At the DFT-LDA level, the (101) surface of InGaTe2 (I4/mcm) (7.8 Å film) (remark: doubtful: it includes the strain energy of another functional's geometry) shows a surface energy of 0.5 J/m². At the r²SCAN level, neutral H in an interstitial position in BaOsBiO6 (P312) (supercell of 27 atoms) shows a density of states within about 0.4 eV of the Fermi level of 0.286 states/eV per atom, a spin polarisation near the Fermi level of 63.76 %, a net spin moment of the cell of 2 μB and a largest spin moment on one atom of 0.391 μB. According to r²SCAN, a (110)-oriented Sc8FeCu2 surface (C2/m) (film thickness 4.5 Å) has a density of states within about 0.2 eV of the Fermi level of 1.251 states/eV per atom. At the HSE level, a film, in (0001) orientation, of Ti3Mo2 (approximately 9 Å thick, {111} in cubic notation, with manganese replacing the outermost titanium) shows a calculated band gap of 0.0 eV.